First-principles data

crystal & space group & case & method & paramagnet's gap in DMFT's optics [eV] & reflectance at 5000 nm by DMFT [%] & absorption coefficient at 5000 nm by DMFT [per μm] & weight of the conductivity under 0.5 eV by DMFT, as a share of the bands' [%] & solar absorptance of a flat surface by DMFT [%] & daylight transmittance of a metal's 10 nm film by DMFT [%] \\
\hline
Ga$_2$Fe$_6$GeAsTe$_6$ & No. 156 & double counting: fixed, bands: r2scan, kelvin: 600, wavelength: 5000 & r2SCAN+DMFT at 600 K with no U on the anions and a fixed double counting & 0.0 & 70 & 15.5 & 73 & 58 & 41 \\
Co$_4$Ca$_3$Ge$_4$ & No. 217 & double counting: fixed, bands: r2scan, kelvin: 600, wavelength: 5000 & r2SCAN+DMFT at 600 K with a fixed double counting & 0.0 & 80 & 22.3 & 96 & 48 & 28 \\